We ran MACE-MPA-0 (machine-learned potential) on In₅Sn in Cmmm, no. 65 (remark: doubtful: it relaxed to a cell whose proportions differ from the given one's by over 8%; without LO-TO splitting) and found that its highest optical phonon frequency at Γ is 103 1/cm.

When Ti6Nb2VZn3 in Cmmm (-1.2% biaxial strain in the (001) plane) is calculated with r²SCAN (remark: without LO-TO splitting), the highest optical phonon frequency at Γ is 265 1/cm.

When ordered Ge₀.₅Si₄.₅C in Pmm2, no. 25 is calculated with r²SCAN (remark: without LO-TO splitting), the highest optical phonon frequency at Γ is 630 1/cm.

When linzhiite (iron disilicide) is calculated with HISS (remark: without LO-TO splitting), the highest optical phonon frequency at Γ is 602 1/cm.

When Nb₆NiPt in Pm3̄, no. 200 is calculated with GGA-PBEsol (remark: without LO-TO splitting), the highest optical phonon frequency at Γ is 270 1/cm.

We ran optB88-vdW on AgLu₂AsSe₂ in I4̄m2, no. 119 (remark: without LO-TO splitting) and found that its highest optical phonon frequency at Γ is 202 1/cm.

We ran GGA-PBEsol on La2CoRh2Ni in C2/m (+0.8% uniaxial strain along [010]) (remark: without LO-TO splitting) and found that its highest optical phonon frequency at Γ is 246 1/cm.

We ran r²SCAN on CsNa2Sc3Se6 in Cm (remark: without LO-TO splitting) and found that its highest optical phonon frequency at Γ is 286 1/cm.